When the reaction TiF4* + H* → TiF3* + HF* on Si-terminated C54-TiSi2(111) is calculated with harmonic transition-state theory on rev-vdW-DF2 (remark: this method missed its lab check on barriers; the saddle is only one stage's, and another may be higher; DFT didn't follow the whole path), the log10 of the forward rate constant in s⁻¹ (200 °C, per site at unit coverages) is -2.7, the log10 of the forward rate constant in s⁻¹ (300 °C, per site at unit coverages) is -0.1, the log10 of the forward rate constant in s⁻¹ (400 °C, per site at unit coverages) is 1.8 and the log10 of the backward rate constant in s⁻¹ (300 °C, per site at unit coverages) is 8.0.
We ran ωB97M-V without VV10//ωB97X-D3(BJ) on gaseous Nb(NtBu)Br2 (name: dibromo(tert-butylimido)niobium) and found that its dipole moment is 2.56 D.